First-principles data

When a (001) film of Ag$_{2}$AlCu$_{3}$ (≈13-Å-thick layer with the outermost Ag substituted by Co, indices in the ordered crystal's lattice basis) is calculated with PBEsol, the mean nearest-neighbour (NN) spacing is 2.494 angstrom, the separation of the outermost nuclei along the surface normal is 10.55 angstrom and the substituent–host nearest-neighbor distance in the film is 2.417 angstrom.
When ordered MoSe$_{0.5}$S$_{0.25}$Te$_{1.25}$ [#8] is calculated with HSE06@PBE, the calculated energy band gap is 0.92 eV.
We ran r2SCAN on KO$_{2}$Sc [#194] and found that its ΔE$_{f}$ is -3.03 eV per atom.
When Al$_{5}$As$_{4}$InP$_{2}$ [#1] is calculated with PBEsol (remark: doubtful), the effective mass of electrons is 0.32 m_0.
When Rh$_{4}$Si$_{2}$Y [#136] is calculated with HSE06, the density of states within about 0.4 eV of the Fermi energy is 0.421 states/eV per atom.
When neutral La$_\text{i}$ in LaP$_{2}$Rh$_{2}$ [#154] (30-atom simulation cell) is calculated with r2SCAN, the density of states within about 0.4 eV of the Fermi energy is 0.451 states/eV per atom.
When the (110) facet of GaYZr$_{2}$ [#63] (12.5 Å slab) is calculated with r2SCAN, the calculated energy band gap is 0.00 eV.
When a sheet of O$_{3}$SnZr [#148] (3 ML) is calculated with LDA, the electron affinity χ is 2.99 eV.